Computed values

At the HSE06 on r2SCAN geometries level, an In atom (neighbours O at 2.06, 2.09, 2.25 and 2.49 Å; H at 1.82 Å; nearest metal Zn at 3.28 Å; 1.82 Å from the defect) at interstitial H (charge -1; as H on metal; nearest metals In at 1.8 Å, In at 2.0 Å, Ga at 2.8 Å, Zn at 3.3 Å and Zn at 3.4 Å) in amorphous In-Ga-Zn oxide (In:Ga:Zn = 4:2:3) (remark: such values missed their lab check, which had only other elements; a learned potential made the glass; usually not the lowest form at this charge; includes a lasting rearrangement of the glass) shows a C_Q(¹¹⁵In) of 346 MHz and an EFG asymmetry parameter η of 0.67.